Calculated properties

According to r2SCAN+U, monoclinic TaCoCa<sub>2</sub>O<sub>6</sub> (P2<sub>1</sub>/m, monoclinic) has a hole mass (along b) of 0.72 m_e, a hole mass (at 11° from c) of 5.1 m_e and a hole mass (at 11° from the normal to the bc plane) of 10 m_e.

At the r2SCAN level, hexagonal AgK<sub>2</sub> (P6/mmm, hexagonal) shows a states at the Fermi level of 0.39 per eV per atom.

At the r2SCAN+rVV10 level, orthorhombic SnMnCs<sub>2</sub>Se<sub>4</sub> (Fddd, orthorhombic) shows a field gradient Vzz (Cs) of 4.58 ×10²¹ V/m², a field gradient's asymmetry (Cs) of 0.72, a quadrupole coupling size (Cs) of 0.380 MHz, a highest NQR line (Cs) of 0.077 MHz, a field gradient Vzz (Mn) of -0.62 ×10²¹ V/m² and a field gradient's asymmetry (Mn) of 0.65.

According to r2SCAN, tetragonal InLa<sub>2</sub>CaC (P4/mmm, tetragonal) has a field gradient Vzz (C) of 0.24 ×10²¹ V/m² and a field gradient's asymmetry (C) of 0.00.

At the r2SCAN level, Ta2MnFe5B2 (P4/mbm) shows a log moment slope with log volume of 4.05 and a hydrostatic bulk modulus of 199 GPa.

At the r2SCAN level, CaLa2Ag2 (P4/mbm) shows a volume of 30.3 Å³ per atom.

At the r2SCAN level, tetragonal Ga<sub>3</sub>Pd<sub>2</sub>Rh (P4/mmm, tetragonal) shows an absorption of a small sphere in water (400 to 700 nm) of 22 μm²/μm³ and an absorption of a small sphere in water (700 to 1350 nm) of 5.3 μm²/μm³.

At the r2SCAN level, hexagonal Sn<sub>6</sub>Ta<sub>6</sub>Zr (P6/mmm, hexagonal) shows a quadrupole coupling size (Ta) of 2701 MHz and a highest NQR line (Ta) of 538 MHz.